Computed values

Hf2ZrTiN4 (P3m1) | DFT-PBEsol | density of electronic states g(E) within roughly 0.2 eV on either side of the Fermi level 0.281 states/eV per atom | polycrystalline shear modulus in the Voigt-Reuss-Hill approximation 159.8 GPa | VRH-averaged elastic modulus E 401.2 GPa | single-crystal elastic constant C11 529.6 GPa | single-crystal elastic constant C12 151.4 GPa | single-crystal elastic constant C13 130.3 GPa
C49 titanium disilicide | DFT (LDA) | density of electronic states g(E) within roughly 0.2 eV on either side of the Fermi level 0.255 states/eV per atom
orthorhombic Cu<sub>2</sub>In (Cmcm, No. 63), ε<sub>biax</sub> = +0.5% in the (001) plane | DFT-PBEsol | density of electronic states g(E) within roughly 0.2 eV on either side of the Fermi level 0.279 states/eV per atom | strain energy per atom 0.204 meV atom⁻¹ | ⟨σ<sub>∥</sub>⟩ (tension positive) 0.457 GPa
tetragonal Co<sub>4</sub>PtAl<sub>5</sub> (P4/mmm, No. 123) | DFT-PBEsol | density of electronic states g(E) within roughly 0.2 eV on either side of the Fermi level 0.350 states/eV per atom | polycrystalline shear modulus in the Voigt-Reuss-Hill approximation 110.2 GPa | VRH-averaged elastic modulus E 278.5 GPa | single-crystal elastic constant C11 351.0 GPa | single-crystal elastic constant C12 94.25 GPa | single-crystal elastic constant C13 151.3 GPa
tetragonal Sc<sub>3</sub>Pd<sub>2</sub>Au (P4/mmm, No. 123), using the Sc<sub>3</sub>Pd<sub>2</sub>Cu cell parameters | DFT-HSE06 | density of electronic states g(E) within roughly 0.2 eV on either side of the Fermi level 0.485 states/eV per atom
tetragonal Au<sub>3</sub>In (P4/mmm, No. 123) | DFT-r2SCAN | density of electronic states g(E) within roughly 0.2 eV on either side of the Fermi level 0.350 states/eV per atom | mean Fermi speed 10.54 10⁵ m/s | orientationally averaged unscreened plasma frequency 8.227 eV | ω<sub>p</sub> (basal plane) 8.411 eV | ħω_p,c 7.847 eV | bulk resistivity × MFP, directional mean 8.961 10⁻¹⁶ Ω m²
monoclinic PtAu<sub>5</sub> (C2/m, No. 12), under 4 GPa pressure | DFT-HSE06 | density of electronic states g(E) within roughly 0.2 eV on either side of the Fermi level 0.253 states/eV per atom
tetragonal In<sub>3</sub>SbSe<sub>2</sub> (I4/mmm, No. 139), uniaxially strained by +2.4% along [110], zero transverse strain | r²SCAN-L | density of electronic states g(E) within roughly 0.2 eV on either side of the Fermi level 0.323 states/eV per atom | strain energy per atom 3.459 meV atom⁻¹ | σ<sub>uniaxial</sub> (tensile > 0) 1.812 GPa
tetragonal SrLa (P4/nmm, No. 129) | DFT (LDA) | density of electronic states g(E) within roughly 0.2 eV on either side of the Fermi level 1.167 states/eV per atom
tetragonal RuAuSn<sub>4</sub> (P4/mmm, No. 123) | DFT (LDA) | density of electronic states g(E) within roughly 0.2 eV on either side of the Fermi level 0.455 states/eV per atom
tetragonal V<sub>2</sub>ZnCu (P4mm, No. 99), using the V<sub>2</sub>AuCu cell parameters | DFT-PBEsol | density of electronic states g(E) within roughly 0.2 eV on either side of the Fermi level 1.020 states/eV per atom | mean Fermi speed 3.205 10⁵ m/s | orientationally averaged unscreened plasma frequency 4.869 eV | ω<sub>p</sub> (basal plane) 5.529 eV | ħω_p,c 3.162 eV | bulk resistivity × MFP, directional mean 7.742 10⁻¹⁶ Ω m²
hexagonal AgSn<sub>2</sub> (P6<sub>3</sub>/mmc, No. 194) | optB88-vdW | density of electronic states g(E) within roughly 0.2 eV on either side of the Fermi level 0.405 states/eV per atom
FePt2Ni (P4/mmm), -2.25% uniaxial strain along [001], other dimensions held | OFR2 | density of electronic states g(E) within roughly 0.2 eV on either side of the Fermi level 0.776 states/eV per atom | mean Fermi speed 3.659 10⁵ m/s | spin polarization ratio near the Fermi energy -54.58 % | max. atomic spin moment m<sub>s</sub> 3.167 μB | strain energy per atom 7.041 meV atom⁻¹ | σ<sub>uniaxial</sub> (tensile > 0) -7.406 GPa
tetragonal Rh<sub>2</sub>PtIn (I4/mmm, No. 139) | SG4 | density of electronic states g(E) within roughly 0.2 eV on either side of the Fermi level 1.301 states/eV per atom | mean Fermi speed 2.152 10⁵ m/s
MnFe2ZnN (P4/mmm), +1% biaxial strain in the (110) plane | DFT-r2SCAN | density of electronic states g(E) within roughly 0.2 eV on either side of the Fermi level 0.451 states/eV per atom | spin polarization ratio near the Fermi energy -66.57 % | max. atomic spin moment m<sub>s</sub> 3.260 μB | strain energy per atom 2.099 meV atom⁻¹ | ⟨σ<sub>∥</sub>⟩ (tension positive) 2.937 GPa
Hf2Mn3Ga (R-3m), +1% biaxial strain in the (0001) plane | mBEEF | density of electronic states g(E) within roughly 0.2 eV on either side of the Fermi level 0.841 states/eV per atom | strain energy per atom 3.184 meV atom⁻¹ | ⟨σ<sub>∥</sub>⟩ (tension positive) 4.082 GPa
tetragonal Cd<sub>2</sub>Cu (I4/mmm, No. 139) | r²SCAN+D3(BJ) | density of electronic states g(E) within roughly 0.2 eV on either side of the Fermi level 0.217 states/eV per atom | mean Fermi speed 14.67 10⁵ m/s
cubic Sc<sub>2</sub>IrAg (Fm-3m, No. 225), using the Sc<sub>2</sub>IrCu cell parameters | PBEsol+SOC | density of electronic states g(E) within roughly 0.2 eV on either side of the Fermi level 0.542 states/eV per atom
CaGe (Cmcm) | PBEsol+D3 | density of electronic states g(E) within roughly 0.2 eV on either side of the Fermi level 0.461 states/eV per atom
trigonal Ge<sub>2</sub>SSe<sub>2</sub>Te (P3m1, No. 156), using the Zr<sub>2</sub>SSe<sub>2</sub>Te cell parameters | r²SCAN+rVV10 | density of electronic states g(E) within roughly 0.2 eV on either side of the Fermi level 0.325 states/eV per atom
orthorhombic palladium monosilicide (Cmcm, No. 63) | optB88-vdW | density of electronic states g(E) within roughly 0.2 eV on either side of the Fermi level 0.302 states/eV per atom | mean Fermi speed 5.491 10⁵ m/s
tetragonal Pt<sub>2</sub>RhAl (P4/mmm, No. 123) | optPBE-vdW | density of electronic states g(E) within roughly 0.2 eV on either side of the Fermi level 0.734 states/eV per atom | mean Fermi speed 4.665 10⁵ m/s
rhombohedral NiCoO<sub>2</sub> (R-3m, No. 166) | MS-PBEl | density of electronic states g(E) within roughly 0.2 eV on either side of the Fermi level 0.213 states/eV per atom | mean Fermi speed 3.963 10⁵ m/s
tetragonal Sc<sub>2</sub>GaSi<sub>2</sub> (P4/mbm, No. 127) | optPBE-vdW | density of electronic states g(E) within roughly 0.2 eV on either side of the Fermi level 0.388 states/eV per atom
BaGa5 (P6/mmm) | DFT-r2SCAN | density of electronic states g(E) within roughly 0.2 eV on either side of the Fermi level 0.446 states/eV per atom | orientationally averaged unscreened plasma frequency 6.351 eV | ω<sub>p</sub> (basal plane) 7.460 eV | ħω_p,c 3.115 eV | bulk resistivity × MFP, directional mean 11.77 10⁻¹⁶ Ω m² | ρλ perpendicular to the c-axis 8.954 10⁻¹⁶ Ω m²
Hf4GaP (I422) | DFT-PBEsol | density of electronic states g(E) within roughly 0.2 eV on either side of the Fermi level 0.409 states/eV per atom | polycrystalline shear modulus in the Voigt-Reuss-Hill approximation 99.97 GPa | VRH-averaged elastic modulus E 243.9 GPa | single-crystal elastic constant C11 261.3 GPa | single-crystal elastic constant C12 89.00 GPa | single-crystal elastic constant C13 82.99 GPa
cubic VMo<sub>3</sub> (Fm-3m, No. 225), using the VCr<sub>3</sub> cell parameters | WC | density of electronic states g(E) within roughly 0.2 eV on either side of the Fermi level 0.481 states/eV per atom | mean Fermi speed 7.652 10⁵ m/s
cubic PdCuGa<sub>2</sub> (Fm-3m, No. 225) | vdW-DF2 | density of electronic states g(E) within roughly 0.2 eV on either side of the Fermi level 0.432 states/eV per atom | mean Fermi speed 7.694 10⁵ m/s | single-crystal elastic constant C11 58.44 GPa | single-crystal elastic constant C12 66.38 GPa | single-crystal elastic constant C44 -3.08 GPa
TiGaSi (Cmcm), +1.6% uniaxial strain along [010] | r²SCAN+SOC | density of electronic states g(E) within roughly 0.2 eV on either side of the Fermi level 0.492 states/eV per atom | strain energy per atom 1.823 meV atom⁻¹ | σ<sub>uniaxial</sub> (tensile > 0) 2.478 GPa
orthorhombic MoAl (Cmmm, No. 65), using the NbAl cell parameters | DFT-r2SCAN | density of electronic states g(E) within roughly 0.2 eV on either side of the Fermi level 0.784 states/eV per atom | mean Fermi speed 5.769 10⁵ m/s
B2 ZnMn (Pm-3m), on the lattice of TaMn | DFT-PBEsol | density of electronic states g(E) within roughly 0.2 eV on either side of the Fermi level 0.607 states/eV per atom | mean Fermi speed 3.215 10⁵ m/s | spin polarization ratio near the Fermi energy -2.78 % | max. atomic spin moment m<sub>s</sub> 3.066 μB; vs lab value: unstrained Mn0.50Zn0.50 (alloy, β1, CsCl type, Pm-3m): ordered moment = 3.4 μB (for Mn, canted, total Mn moment, neutron diffraction)
orthorhombic BaSrMg (Imma, No. 74) | AM05 | density of electronic states g(E) within roughly 0.2 eV on either side of the Fermi level 1.362 states/eV per atom